Computed values

LaScNi2Sn2 (C2/m), neutral Sc vacancy defect, periodic cell with 24 atoms / PBEsol / electronic density of states near the Fermi level (within about 0.4 eV) 0.730 states/eV per atom